Compound, Space group, System, Theory, Result
SmAsS, Pnma, "(100) surface, ending in S over Sm", DFT (r2SCAN), outer atoms move out from slab middle (S) 0.07 Å
BaMo2TeO9, P21, "(001) surface, ending in O over Te", DFT (r2SCAN), outer atoms move out from slab middle (O) 0.00 Å